With PBEsol, we obtain for AgAlTe2 in I-42d (remark: doubtful: it includes the strain energy of another functional's geometry) a formation energy of -0.28 eV/atom. Calculations on a sheet of indium monosulfide (180°-twisted bilayer, S-on-S stacking) with LDA yield an electron affinity of 5.06 eV. Calculations on ordered W0.5Mo0.5PSb0.5As0.5 in Pm, #6 (superlattice period 2 + 2) with rSCAN yield a formation energy of -0.16 eV/atom. Calculations on HfZrW2C2 in P3m1 (2 + 2 superlattice) with PET-MAD-S 1.6 (machine-learned potential) yield a formation energy of -0.45 eV/atom.